First-principles data

Experiment gives unstrained NbTe2 (C2/m) a band gap of 0 eV (a metal, no gap). With HSE06+D3(BJ), we obtain for 1T-niobium(IV) telluride (uniaxial strain ε = -1% along [11̄00]) a calculated bandgap of 0.00 eV.
With GGA-PBEsol, we obtain for intermetallic WCuNi₂ in #119 an electronic density of states near the Fermi level (within about 0.2 eV) of 0.931 states/eV per atom, an average Fermi velocity of 2.181 10⁵ m/s, a Voigt–Reuss–Hill shear modulus of 69.64 GPa, a Hill-averaged Young's modulus of 191.4 GPa, an elastic stiffness constant C11 of 324.0 GPa and an elastic stiffness constant C12 of 217.1 GPa.
With r²SCAN, we obtain for intermetallic Fe₃CoSn₈ in #89 (remark: not the ground state) an atomic volume of 19.2 Å^3/atom.
With OFR2, we obtain for BiLaNa₂S₃Te in #6 an atomic volume of 25.9 Å^3/atom.